DFT results

Compound	Space group	System	Method	Result
WFe3Si2	P4/mmm	-0.75% uniaxial strain along [100]	revTPSS	density of states within about 0.2 eV of the Fermi level 0.484 states/eV per atom
InZr6Al	P4/mmm	-	BEEF-vdW	density of states within about 0.2 eV of the Fermi level 0.836 states/eV per atom
WTi2S5Te	P3m1	on the lattice of WMo2S5Te	HSE06+D3(BJ)	density of states within about 0.2 eV of the Fermi level 0.177 states/eV per atom; spin polarisation near the Fermi level 44.53 %; largest spin moment on one atom 0.565 μB
Zr2CS MAX phase	-	-3% biaxial strain in the (10-10) plane	DFT-r2SCAN	density of states within about 0.2 eV of the Fermi level 0.177 states/eV per atom; energy relative to the unstrained cell 32.79 meV/atom; mean in-plane stress, positive in tension -11.62 GPa
Sr2TiGaN	P4/mmm	-	DFT (LDA)	density of states within about 0.2 eV of the Fermi level 0.840 states/eV per atom; spin polarisation near the Fermi level 60.27 %; largest spin moment on one atom 0.793 μB
In3BN4	P-43m	at 9 GPa	vdW-DF3-opt2	density of states within about 0.2 eV of the Fermi level 0.040 states/eV per atom
W4MoC4	I4/m	-	SCAN+rVV10	density of states within about 0.2 eV of the Fermi level 0.545 states/eV per atom
Y3LuB4	Cm	-	DFT-r2SCAN	density of states within about 0.2 eV of the Fermi level 0.581 states/eV per atom